1. GeOF₂ [Pna2₁, No. 33]: HSE06+D3 (remark: relaxed again to a b axis 7% shorter than its try's) highest vibration at Γ, without the longitudinal shift, in HSE06 991 cm⁻¹, share of the strongest infrared line in the strength of all, in HSE06 34 %, strength of the strongest infrared line in HSE06 404 km/mol per formula unit, strength per volume of all the infrared lines in HSE06 19.39 km/mol per Å³, frequency of the strongest infrared line in HSE06 918 cm⁻¹